## non-crystalline HfO2 with 6.7 F atoms per square nanometre, ligand transfer F* + Si(CH3)4 → CH3* + SiF(CH3)3, which hands CH3 to a top Hf atom (originally bonded to 5 F and 1 O), 1.19 nm² cell
r2SCAN+rVV10 results
remark: one patch of a glass that a learned potential made; the surface is metastable, as it has a lower form
carbon-hafnium distance in the transition-state geometry, for the bond that forms: 2.35 Å
silicon-fluorine distance in the transition-state geometry, for the bond that forms: 1.86 Å
Si-C separation at the saddle point (bond broken in the reaction): 2.37 Å
F-Hf separation at the saddle point (bond broken in the reaction): 2.07 Å
lower bound on ν‡, the imaginary frequency at the saddle point: 173 cm-1